DFT results

crystal & symmetry & case & functional & result \\
\hline
Ca2AlGeAs & P-1 & neutral V_Ca center (8-fold site), 30-atom simulation cell, with respect to the elemental phases & PET-OMAD-S (machine-learned potential) & defect formation energy 2.87 eV \\
α-Sn & Fd-3m & Lu_Sn center, 1 of 32 replaced & SG4 & density of states within about 0.4 eV of the Fermi level 0.217 states/eV per atom \\